ordered V2In0.5Al0.5C (P-6m2) was studied in SCAN, where its near-Fermi-level density of states (DOS, window half-width ≈ 0.2 eV) equals 0.607 states/eV per atom.
C12H8Br2AuN4 (P-1) was studied in r²SCAN+D3(BJ), where its average volume per atom equals 12.5 Å^3/atom.
Within MACE-MPA-0 (machine-learned potential), ZrNi7 (P-6m2) is found to have a wavenumber of the lowest-lying optical phonon at the Brillouin zone centre (negative if imaginary) of 91.77 cm-1.
Within vdW-DF3-opt1, Sc4PtAuAg6 (I4mm) is found to have a ΔE_f of -0.54 eV/atom.